solid Mn2(C7H12N3)2(C5H5)2 (C7H12N3 has SMILES C1CN=C2[N-]CCCN2C1), crystal of discrete molecules packed in P-1, 1 f.u. in the primitive cell | rev-vdW-DF2 (remark: the crystal's bond lengths may be wrong, to judge by measurements) | mean Mn-N bond length: 2.156 Å | mean Mn-C bond length: 2.491 Å | mean bridged Mn-Mn distance: 2.780 Å | shortest intermolecular C-H contact: 2.61 Å | shortest intermolecular H-H contact: 2.29 Å | shortest intermolecular C-C contact: 3.53 Å